- (10-10) surface of wurtzite (P63mc) ZnO, adsorbate-free, lowest-γ termination found: r2SCAN+rVV10 (remark: not checked against measurements) surface formation energy 1.29 J m⁻²